Calculated properties

r²SCAN ΔSCF on r²SCAN+rVV10 geometries gives a surface Co atom (bonded to 9 Co, and to W of the adsorbate; level with the adsorbate-free surface's top heavy atom) beside the adsorbed product of the step WF5* → WF4* + F* (earlier: WF6 dissociates at its bond to F) on bare Co(0001) (coverage 1.19 per nm²) (remark: its lab check passed, but had no case like this; the product may have lower forms; about the mean of a spin-split line) a ΔBE(Co 2p3/2) vs. the substrate peak of 0.41 eV, a Co 2p3/2 initial-state shift vs. the substrate line of 0.13 eV and a ΔBE_final(Co 2p3/2) vs. substrate peak of 0.28 eV.

r²SCAN ΔSCF on r²SCAN+rVV10 geometries predicts that a surface Co atom (bonded to 7 Si, and to Si of the adsorbate; 0.6 Å below the adsorbate-free surface's top heavy atom) beside reacted SiI4 (split into I2Si (on Co and Si) and 2 × I (on Co and Si)) on adsorbate-free CoSi2(111) cut to expose an intact Si-Co-Si sandwich layer (coverage 0.91 per nm²) (remark: its lab check passed, but had no case like this; other products may be lower) has a ΔBE(Co 2p3/2) vs. the substrate peak of 0.12 eV, a Co 2p3/2 initial-state shift vs. the substrate line of 0.22 eV and a ΔBE_final(Co 2p3/2) vs. substrate peak of -0.10 eV.